Simulation summary

compound & space group & case & functional & substitution energy [eV] \\
\hline
InGa2P3 & No. 6 & arsenic atom occupying a phosphorus lattice site (AsP) (site 6 of 6), 1 in every 12 substituted & MACE-MPA-0 (machine-learned potential) & 0.10 \\